Calculated properties

crystal; space group; method; remark; maximum local moment m_max [μ_B]; saturation magnetisation μ_0M_s [T]; energy of the lowest non-ferromagnetic order relative to the ferromagnetic state [meV per magnetic atom]
Ca2Cu3Mn3Tc8O24; Pm-3; HSE; the magnetic order is undecided; 4.12; 0.16; -96
CoTa₂S₆; Pm, #6; r2SCAN+rVV10; -; 0.32; 0.00; -32